Calculated properties

[DFT-r2SCAN] amorphous phase of In-Ga-Zn-O with 5:1:6 cation stoichiometry, O atom (bonded to 2 In and 1 Zn at 1.93 to 2.25 Å), defect-free quenched configuration #4 (remark: such values missed their lab check; a learned potential made the glass; the sign means little, as η is near 1): electric quadrupole coupling constant C_Q of the O-17 nucleus = 4.06 MHz, quadrupolar asymmetry parameter ηQ = 0.98
[binary-encounter-Bethe (BEB) theory on Hartree-Fock orbitals with an ωB97M-V threshold] gaseous SeCl(NHMe), name: chloro(methylamido)selenium (remark: not checked against measurements): maximum total electron-impact ionization cross section = 12.1 Å², electron ionization (EI) cross-section peak energy = 70 eV
[PBE0-D3(BJ)//ωB97X-D3(BJ)] gas-phase reaction Hf(MeCp)2(CH3)2 + SiH3NHSiH3 → Hf(N(SiH3)2)(MeCp)(CH3)2 + MeCpH, second reactant: a molecular model of an imide bridge; surface modeled: silicon nitride; MeCpH: 1-methylcyclopentadiene (remark: not checked against measurements): enthalpy change of the reaction at 298 K = 58.7 kJ/mol
[DFT-r2SCAN] F diffusion in bulk fcc Al (remark: this method missed its lab check): Q (formation + migration) = 0.86 eV
[r2SCAN+rVV10//rev-vdW-DF2] Ti(C2H5)Br3(ads) → Ti(C2H4)Br3(ads) + H(ads) on Al-terminated γ-TiAl(110) (remark: this method puts whole depositions too far uphill; the slab's lower magnetic state isn't used): reaction energy at infinite separation of the adsorbed species = 0.07 eV
[HSE06 on r2SCAN geometries] amorphous InGaZnO4, O vacancy holding two H (charge +1; as two H on metals; the missing O was bonded to 1 Ga and 2 Zn; nearest metals Zn at 1.7 Å, Zn at 2.6 Å, Ga at 3.5 Å, Zn at 3.5 Å and Zn at 3.5 Å) (remark: not checked against measurements; a learned potential made the glass; this form is never the stable one in HSE06): standard deviation of the full EPR spectrum due to In, Ga and H hyperfine splittings = 16.1 mT, standard deviation of the full EPR spectrum due to In, Ga and H hyperfine splittings excluding the largest-contributing nucleus = 8.9 mT, effective fraction of the ~170-atom cell over which the spin is delocalised (participation ratio) = 0.033
[r2SCAN + harmonic transition-state theory] normal Hf-O bond near the interface of a-HfO2 on a-InGa3Zn2O8, 3.0 Å into the amorphous HfO2 from interface 1, total charge 0, reaction: Hf-O + H2O → Hf-OH + H-O (remark: one path at one site in one model; a route with other bond changes is lower; may include a change elsewhere in the stack; the products have a lower arrangement; only H's modes are counted, with one too many at the saddle; no tunnelling; not checked against measurements): KIE (kH/kD) of the reverse reaction at 125 °C = 0.8, KIE (kH/kD) of the reverse reaction at 400 °C = 0.9
[r2SCAN+rVV10 on rev-vdW-DF2 geometries] adsorbate-free Mo(110) surface, ordered monolayer of the phosphonic acid C6H7O3P (R-PO(OH)2 → RPO3* + H2, R = phenyl), coverage 4.09 molecules nm⁻², 2 per surface cell (remark: not checked against measurements): reaction energy per molecule relative to the uncoated surface and gas-phase molecules (negative = favorable) = -3.82 eV, bare-substrate work function = 4.77 eV
[ωB97M-V//ωB97X-D3(BJ)] breakup of the free SnCl3(NiPr2)⁻ ion into separated SnCl3 and NiPr2⁻ fragments (remark: not checked against measurements): fragmentation energy at 0 K = 3.71 eV
[r2SCAN+rVV10] biaxially strained (−3.0%) clean Si(001)-(2×1), reaction GeH4(g) → GeH3* + H* (dissociative adsorption) at the two atoms of one dimer (bare Si and bare Si), surface cell area 2.22 nm²: r(Ge-Si), bond formed, in the product geometry = 2.37 angstrom, r(H-Si), bond formed, in the product geometry = 1.49 angstrom
[DFT-HSE06] wurtzite GaN (P63mc), As on N's site next to a vacancy of Ga, charge -2, spin 1/2, about Cs symmetry, nucleus: Ga with 4 N at 1.87 to 2.00 Å, 3.93 Å from the atom with the most spin, mean of 2 alike (remark: the isotropic part lacks core polarization): gallium-69 contact hyperfine constant = -16.5 MHz, ⁶⁹Ga anisotropic hyperfine parameter b (A∥ = a + 2b) = 1.12 MHz
[r2SCAN on r2SCAN+rVV10 geometries] hydroxylated hexagonal La2O3(0001) (10.0 OH/nm²), C atom (in C6H16HfN2; bonded to 2 H, N and C; one of 2 alike) of the adsorbed product of the step O-H* + O-Hf(NEtMe)3* → (O)2Hf(NEtMe)2* + HNEtMe (earlier: Hf(NEtMe)4 binds at O-H and loses NEtMe as HNEtMe), surface coverage 0.83 nm⁻² (remark: one of several forms of this termination; the surface is metastable, as it has a lower form; the product may have lower forms; a little less sure, as it converged slowly): final-state Bader charge of C, including the core-hole charge = -0.73 e, gain in QTAIM electron population of the adsorbate due to the core hole (exaggerates the charge transfer) = 0.14